| Compound | Symmetry | Case | Theory | Specific surface energy [J m-2] |
|---|---|---|---|---|
| BaGeHgTe4(311) slab | No. 40 | - | r2SCAN+rVV10 | 0.39 |
| Ga4K2O7(11-21) slab | No. 162 | - | r2SCAN+rVV10 | 1.26 |
| Ba3O7Zr2(001) slab | No. 139 | - | r2SCAN+rVV10 | 0.73 |
| V3GaC | Cmcm | (011) surface | r²SCAN | 2.49 |
| β-pyrochlore CsO6W2(311) slab | - | - | r²SCAN | 0.66 |
| BaHf4Se8 | R-3m | (01-18) surface | r2SCAN+rVV10 | 0.48 |
| HfIr2Mg(110) slab | No. 225 | - | r²SCAN | 2.32 |
| Nb14S5(001) slab | No. 62 | - | GGA-PBEsol | 2.01 |